- MoW3 (space group Fm-3m): WC (remark: doubtful: it includes the strain energy of another functional's geometry) ΔE_mix vs. Im3̄m Mo and Im3̄m W -5.030 meV per atom
- B2 MoW: WC (remark: doubtful: it includes the strain energy of another functional's geometry) ΔE_mix vs. Im3̄m Mo and Im3̄m W -10.01 meV per atom